rutile SnO2 (#136), Zn dopant on a Sn site paired with a missing O atom, charge 0, atom: Sn with 5 O at 1.95 to 2.04 Å, 2.3 Å from the defect
functional: r2SCAN ΔSCF
remark: such values missed their lab check, which had only other elements
Sn 3d BE shift vs. pristine crystal: 0.56 eV
initial-state component of the tin 3d XPS chemical shift, referenced to the defect-free host: 0.62 eV
final-state term of the Sn 3d CLS (referenced to the defect-free bulk): -0.06 eV

monoclinic HfO2, Sn dopant on a Hf site paired with a missing O atom, charge 0, on the O site with 3 Hf at 2.04 to 2.14 Å, atom: Sn with 5 O at 2.12 to 2.38 Å, part of the defect
functional: PBEsol ΔSCF on r2SCAN geometries
remark: such values missed their lab check, which had only other elements
Sn 3d core-level binding energy shift relative to substitutional Sn on the Hf site in charge state 0: -0.68 eV

low quartz (SiO2), Sn dopant on a Si site paired with a missing O atom, charge 0, atom: Sn with 3 O at 1.95 to 1.97 Å and 1 Si at 2.59 Å, part of the defect
functional: r2SCAN ΔSCF
remark: such values missed their lab check, which had only other elements
Sn 3d core-level binding energy shift relative to substitutional Sn on the Si site in charge state 0: -0.68 eV
initial-state Sn 3d binding-energy shift with respect to the Sn_Si defect with charge 0: -0.35 eV
final-state contribution to the Sn 3d core-level shift relative to Sn on the Si site in charge state 0: -0.33 eV

InGaZnO4 (#10), Sn dopant on a Ga site paired with interstitial F, Ga and Zn ordered in rows, charge 0, atom: Sn with 5 O at 2.01 to 2.14 Å and 1 F at 2.03 Å, part of the defect
functional: r2SCAN ΔSCF
remark: such values missed their lab check, which had only other elements
Sn 3d core-level binding energy shift relative to substitutional Sn on the Ga site in charge state +1: -0.56 eV
initial-state Sn 3d binding-energy shift with respect to the Sn_Ga defect with charge +1: -0.61 eV
final-state contribution to the Sn 3d core-level shift relative to Sn on the Ga site in charge state +1: 0.05 eV

diamond cubic Si (Fd-3m), Sn on Si's site next to interstitial Cu, charge +1, atom: Sn with 4 Si at 2.53 to 2.59 Å and 1 Cu at 2.77 Å, part of the defect
functional: PBEsol ΔSCF on r2SCAN geometries
remark: such values missed their lab check, which had only other elements; one k-point can split like atoms by about 0.3 eV
Sn 3d core-level binding energy shift relative to substitutional Sn on the Si site in charge state 0: 0.41 eV

α-SnO (P4/nmm), interstitial H next to interstitial H, charge +2, atom: Sn with 3 O at 2.11 to 2.22 Å, 2.5 Å from the defect
functional: PBEsol ΔSCF on r2SCAN geometries
remark: such values missed their lab check, which had only other elements
Sn 3d BE shift vs. pristine crystal: 0.44 eV